According to LDA, antiperovskite Y3TlC has a lowest optical phonon at the zone centre (negative if imaginary) of 79.98 cm⁻¹. According to HSE06, Hf2CuGe in P4/mmm, no. 123 has a density of states within about 0.2 eV of the Fermi level of 0.582 states/eV per atom and a mean Fermi velocity of 3.843 10⁵ m/s.